Calculated properties

According to optB88-vdW, Al2Sn2Si2O11 (space group No. 2) (remark: doubtful: it includes the strain energy of another functional's geometry) has an enthalpy of mixing ΔH_mix from the P-1 end members Al2Si4O11 and Al2Sn4O11 of 120.7 meV atom⁻¹.